DFT results

Cl_C-N_C in 4H-carborundum (polytype 4H, defect charge 0, C position with 4-fold Si coordination at 1.88-1.90 Å) was studied in DFT (r2SCAN) (remark: such values missed their lab check), where its C 1s XPS binding energy shift from the pristine host (initial-state approximation, one atom 2.6 Å away from the defect center) equals 0.23 eV, its C 1s XPS binding energy shift from the pristine host (initial-state approximation, one atom 2.7 Å away from the defect center) equals 0.35 eV, its C 1s XPS binding energy shift from the pristine host (initial-state approximation, one atom 3.2 Å away from the defect center) equals 0.48 eV, its initial-state C 1s BE shift vs. pristine bulk (one atom at 3.4 Å from the defect center, lower-valued of 2 distinct environments there) equals 0.08 eV, its initial-state chemical shift of the carbon 1s binding energy, referenced to the perfect lattice, for the atom with the higher value of 2 distinct kinds lying 3.4 Å from the centre of the defect equals 0.40 eV and its C 1s XPS binding energy shift from the pristine host (initial-state approximation, one atom 3.5 Å away from the defect center) equals 0.31 eV.
Mg_C-O_C in carbon (C) (Fd-3m) (q = -2) was studied in DFT (r2SCAN) (remark: such values missed their lab check), where its C 1s binding-energy shift from the defect-free crystal in the initial-state approximation (average of 2 atoms 1.8 Å from the defect center) equals 0.35 eV, its C 1s XPS binding energy shift from the pristine host (initial-state approximation, one atom 2.0 Å away from the defect center) equals -4.71 eV, its C 1s XPS binding energy shift from the pristine host (initial-state approximation, one atom 2.2 Å away from the defect center) equals -4.52 eV, its C 1s BE(defective) − BE(pristine), initial state only, 2-atom mean for the lower-valued of 2 kinds of site at 2.5 Å from the defect centre equals -4.83 eV, its C 1s BE(defective) − BE(pristine), initial state only, 2-atom mean for the higher-valued of 2 kinds of site at 2.5 Å from the defect centre equals -1.31 eV and its C 1s binding-energy shift from the defect-free crystal in the initial-state approximation (average of 2 atoms 2.7 Å from the defect center) equals -1.92 eV.